Calculations on a (110)-oriented surface of R-niobium pentoxide (t_film = 3.7 Å) with DFT (r2SCAN) yield a surface energy of 0.66 J/m².
With revPBE, we obtain for a (010)-oriented surface of RhPbBi (Ima2, #46) (t_film = 13.4 Å) (remark: doubtful: it includes the strain energy of another functional's geometry) a surface energy of 0.33 J/m².
Calculations on a (100)-oriented surface of CaBe2Ge2 (P4/nmm, #129) (t_film = 12.1 Å) with PBEsol+D3(BJ) (remark: doubtful: it includes the strain energy of another functional's geometry) yield a surface energy of 1.45 J/m².
Calculations on the (10-10) surface of Co2AlPb2 (P-3m1) (3.5 Å film) with RPBE (remark: doubtful: it includes the strain energy of another functional's geometry) yield a surface energy of 1.16 J/m².
With DFT-PBE, we obtain for the (100) surface of HfO2 (Pca21) (5.2 Å film) (remark: doubtful: it includes the strain energy of another functional's geometry) a surface energy of 1.13 J/m².
Calculations on a (110)-oriented surface of RuAl2 (I4/mmm, #139) (t_film = 8.8 Å) with WC (remark: doubtful: it includes the strain energy of another functional's geometry) yield a surface energy of 1.93 J/m².
With DFT-PBE, we obtain for a (10-11)-oriented surface of corundum-type indium oxide (R-3c, #167) (t_film = 6.9 Å) a surface energy of 0.81 J/m².
Calculations on a (001)-oriented surface of nickel hydride (Fm-3m, #225) (t_film = 7.4 Å) with DFT-PBEsol yield a surface energy of 1.54 J/m².
With r2SCAN+D3(BJ), we obtain for a (110)-oriented surface of zirconium titanate (C2/m, #12) (t_film = 11.0 Å) (remark: doubtful: it includes the strain energy of another functional's geometry) a surface energy of 0.99 J/m².
Calculations on a (100)-oriented surface of TiMo (Cmmm, #65) (t_film = 7.9 Å) with DFT-PBE yield a surface energy of 2.39 J/m².
With DFT-PBEsol, we obtain for a (010)-oriented surface of KY2AgO4 (C2/m, #12) (t_film = 8.6 Å) a surface energy of 1.06 J/m².
Calculations on a (001)-oriented surface of FeSi-type RuGe (t_film = 9.7 Å) with DFT-PBEsol yield a surface energy of 1.91 J/m².
With DFT (r2SCAN), we obtain for the (10-10) surface of α-NiS (P63/mmc) (6.0 Å film) (remark: doubtful: it includes the strain energy of another functional's geometry) a surface energy of 0.48 J/m².
With SevenNet-l3i5 (machine-learned potential), we obtain for the (001) surface of rock-salt HfN (Fm-3m) (11.3 Å film) a surface energy of 1.46 J/m².
With DFT-PBEsol, we obtain for a (100)-oriented surface of Ag2GeS3 (Cmc2_1, #36) (t_film = 5.8 Å) a surface energy of 0.21 J/m².
With revPBE, we obtain for a (001)-oriented surface of FePtSi2 (P2_1, #4) (t_film = 4.7 Å) (remark: doubtful: it includes the strain energy of another functional's geometry) a surface energy of 0.82 J/m².
With PET-MAD-S 1.6+D3(BJ) (machine-learned potential), we obtain for a (100)-oriented surface of NbVO5 (Pmn2_1, #31) (t_film = 3.7 Å) a surface energy of 0.67 J/m².
Calculations on a (110)-oriented surface of β-cristobalite silica (I-42d, #122) (t_film = 8.9 Å) with DFT (r2SCAN) (remark: doubtful: it includes the strain energy of another functional's geometry) yield a surface energy of 2.14 J/m². As measured, SiO2 (amorphous) has a mean surface energy of 0.26 J/m² (296 K, total surface energy, anhydrous, heat of solution).
Calculations on a (100)-oriented surface of Ni2InBi (Pmn2_1, #31) (t_film = 6.0 Å) with SevenNet-l3i5 (machine-learned potential) yield a surface energy of 0.88 J/m².
With RPBE, we obtain for a (0001)-oriented surface of InAl3 (P6_3/mmc, #194) (t_film = 7.7 Å) (remark: doubtful: it includes the strain energy of another functional's geometry) a surface energy of 0.45 J/m².
With DFT-PBE, we obtain for a (10-10)-oriented surface of CV2 (P-3m1, #164) (t_film = 7.5 Å) (remark: doubtful: it includes the strain energy of another functional's geometry) a surface energy of 3.44 J/m².
Calculations on the (0001) surface of Ni2In3 (P-3m1) (16.1 Å film) with DFT (r2SCAN) (remark: doubtful: it includes the strain energy of another functional's geometry) yield a surface energy of 1.21 J/m².
With DFT-PBEsol, we obtain for a (001)-oriented surface of marcasite iron ditelluride (t_film = 5.8 Å) (remark: doubtful) a surface energy of 1.25 J/m².
Calculations on a (10-10)-oriented surface of anti-CdI2-type tantalum hemicarbide (t_film = 10.8 Å) with DFT-PBE yield a surface energy of 3.61 J/m².